ordered PdSi<sub>0.25</sub>Ge<sub>0.75</sub> in Pmm2 was studied in r2SCAN meta-GGA, where its formation energy per atom equals 0.4 eV per atom.
CdSbSe<sub>2</sub>Cl in C2/m was studied in DFT (PBEsol) (remark: without LO-TO splitting), where its highest phonon wavenumber at q = 0 (without LO–TO splitting) equals 214 cm⁻¹.
SnGe8C in R3m was studied in GFN1-xTB (tight binding) (remark: doubtful: the k-mesh, or the interpolation on it, may be too coarse), where its DOS near E<sub>F</sub> (about ±0.2 eV) equals 0.181 states/eV per atom.
Fe<sub>3</sub>Pd<sub>3</sub>Co in R3m was studied in r2SCAN meta-GGA, where its DOS near E<sub>F</sub> (about ±0.2 eV) equals 0.754 states/eV per atom, its near-E<sub>F</sub> spin polarization equals -65.74 % and its highest spin moment of any atom equals 3.250 Bohr magnetons.
LiO in Fm-3m was studied in LDA (VWN), where its DOS near E<sub>F</sub> (about ±0.2 eV) equals 1.211 states/eV per atom and its mean Fermi velocity ⟨v<sub>F</sub>⟩ equals 2.585 10⁵ m/s.
Pb3ZnS2Se2 in P3m1 was studied in vdW-DF (remark: doubtful: it relaxed to a cell whose proportions differ from the given one's by over 8%), where its electron effective mass equals 0.55 m_0.
SrCu2O3 in Cmmm (+1.5% uniaxial strain along [001]) was studied in HSE06 hybrid DFT, where its DOS near E<sub>F</sub> (about ±0.2 eV) equals 0.192 states/eV per atom.
TiHfC in P4/nmm was studied in HSE06 hybrid DFT, where its DOS near E<sub>F</sub> (about ±0.2 eV) equals 0.351 states/eV per atom.
Within optPBE-vdW, Al<sub>8</sub>Ti in I4/mmm is found to have a V/N of 17 Å³ per atom.
Within r2SCAN+rVV10, FeSbO<sub>4</sub> in I4<sub>1</sub>md is found to have a net magnetization of 0.0 μB per atom.
Within DFT (PBEsol), PAs3Te6 in P21/m is found to have a V/N of 28 Å³ per atom.
Within GW (G0W0@HSE06), AuBSe<sub>2</sub> in I-42d is found to have a theoretical VBM–CBM gap of 1.7 eV.
Within DFT (PBEsol), Rb<sub>2</sub>N<sub>2</sub>F in C2/m is found to have a DOS near E<sub>F</sub> (about ±0.2 eV) of 0.477 states/eV per atom.
Within r2SCAN meta-GGA, SnGeCSi<sub>5</sub> in P222 is found to have a d<sub>max</sub> from Si to its first coordination shell of 2.365 angstrom.
Within HSE06 hybrid DFT, Cd<sub>5</sub>MgS<sub>4</sub>Te<sub>2</sub> in P3m1 is found to have a V/N of 28 Å³ per atom.
Within DFT (PBEsol), InMg<sub>2</sub>SbO<sub>6</sub> in R3 (-2% uniaxial strain along [0001]) is found to have a theoretical E<sub>g</sub>^dir of 2.493 eV.
perovskite MnTlF<sub>3</sub> (+2% uniaxial strain along [001], other dimensions held) was studied in PBEsol+DMFT, where its theoretical VBM–CBM gap equals 5.0 eV.
Within DFT (PBEsol), Al<sub>2</sub>LuLaO<sub>6</sub> in R32 (remark: without LO-TO splitting) is found to have a highest phonon wavenumber at q = 0 (without LO–TO splitting) of 754 cm⁻¹.
Within HISS, NiNb<sub>2</sub> in Fmmm is found to have a theoretical VBM–CBM gap of 0.0 eV.
Within PBEsol+DMFT, Na3Mn2SbO6 in C2/m is found to have a maximum dynamically screened moment of a d shell in the paramagnetic state of 4.856 Bohr magnetons and a maximum instantaneous local moment of a d shell of 4.870 Bohr magnetons.
Within r2SCAN meta-GGA, Nb<sub>3</sub>SnPb<sub>2</sub>O<sub>9</sub> in Cmmm is found to have a DOS near E<sub>F</sub> (about ±0.4 eV) of 0.372 states/eV per atom.
Within HSE06 hybrid DFT, Pt<sub>2</sub>CoMgB in P4/mmm is found to have a V/N of 13 Å³ per atom.
Au2Cu3 in Fdd2 was studied in DFT (PBEsol), where its V/N equals 14 Å³ per atom.
Within DFT (PBEsol), AgFe<sub>8</sub> in I4/mmm is found to have a formation energy per atom of 0.2 eV per atom.